Computed values

SnTl2O3 (No. 62), n-type carriers / r2SCAN with spin–orbit coupling / Seebeck coefficient at 600 K and a carrier concentration of 1e+18 cm⁻³: -518 μV/K / Seebeck coefficient at 600 K and a carrier concentration of 1e+19 cm⁻³: -331 μV/K / Seebeck coefficient at 600 K and a carrier concentration of 1e+20 cm⁻³: -199 μV/K / Seebeck coefficient at 600 K and a carrier concentration of 1e+21 cm⁻³: -79 μV/K